Simulation summary

Calculations on monoclinic Al₂MnS₂Se₂ (space group C2) (T = 300 K) with DFT (r2SCAN) yield a frequency below which heat is carried in 100 nm grains (50%) of 56 cm-1 and a frequency below which heat is carried in 100 nm grains (90%) of 135 cm-1.